DFT results

Q: What does DFT-HSE06 give for C2 Si1 Ti1 (space group No. 156) (-3% uniaxial strain along [0001])?
A: The strain averaged over the two transverse directions is 0.769 %.

Q: What does PET-MAD-S 1.6 (machine-learned potential) give for Cd3 S1 Te4 Zn2 (space group No. 8) (-3.6% biaxial strain in the (010) plane) (remark: without LO-TO splitting)?
A: The highest optical phonon frequency at Γ is 303 cm^-1.

Task: estimate the DFT-r2SCAN result for Cd3 Mn2 Se1 Te4 (space group No. 119) (remark: not the ground state).
Answer: hole effective mass (harmonic mean over directions) 0.313 mₑ and maximum site-projected spin moment 4.543 μB

Task: estimate the WC result for LaAuZn2Sn (space group I4mm).
Answer: N(E) within ~0.2 eV of EF 0.410 states/eV per atom